formula	method	closest Ru(ads)–Al(surf) contact [Å]	shortest Ru(adsorbate)–Ru(surface) bond length [Å]	closest C(ads)–Al(surf) contact [Å]	intramolecular Ru–C bond length of the adsorbed species [Å]	r_max(C–C), adsorbate-internal bonds [Å]
adsorbed Ru(CH₂C(CH)CH₂) fragment on the Al-terminated (100) facet of RuAl	rev-vdW-DF2	2.49	2.91	2.10	2.03	1.47